Simulation summary

YGaSc₂Al₂N₆ [C2], at p = 6 GPa
functional: DFT-PBEsol
reciprocal of the direction-averaged inverse hole effective mass: 0.475 m0

ordered Sc₀.₇₅Al₀.₂₅N [Cmmm]
functional: DFT-HSE06
calculated E_gap: 1.30 eV